Simulation summary

Within one-shot HSE06 on r2SCAN+rVV10 orbitals and geometries, a free-standing (011) film of 8 cation layers cut from polar orthorhombic (Pca21) HfO2 (polar axis c, with 5 H2O taken up on each face per 37 Å² cell) (remark: this method missed its lab check; some molecules are loosely bound and turn easily; sensitive to the arrangement of H; the k-mesh can miss a band edge) is found to have an ionisation energy (from the bulk band edge, polarization's positive face) of 5.76 eV and an ionisation energy (from the bulk band edge, polarization's negative face) of 8.26 eV. an unsupported (010) nanosheet comprising 6 cationic layers of orthorhombic Pca21-ZrO2 (polar axis along c, 4 H2O adsorbed on each surface per 27 Å² cell) was studied in one-shot HSE06 on r2SCAN+rVV10 orbitals and geometries (remark: this method missed its lab check; some molecules are loosely bound and turn easily; sensitive to the arrangement of H; the k-mesh can miss a band edge), where its ionisation energy (from the bulk band edge, face with the higher vacuum level) equals 8.49 eV and its ionisation energy (from the bulk band edge, face with the lower vacuum level) equals 7.03 eV. Within r2SCAN+rVV10, a substrate-free Hf0.5Zr0.5O2 film 8 cation layers thick, cut parallel to the (110) plane of the monoclinic P21/c crystal (Hf and Zr on alternating planes, each surface covered with 1 H2O per 38 Å² cell) (remark: not checked against measurements; sensitive to the arrangement of H; the k-mesh can miss a band edge) is found to have an ionisation energy (face with the higher vacuum level) of 6.80 eV, an ionisation energy (face with the lower vacuum level) of 6.71 eV, an electron affinity (face with the higher vacuum level) of 2.51 eV, an electron affinity (face with the lower vacuum level) of 2.41 eV and a theoretical band gap (counting any surface states) of 4.30 eV.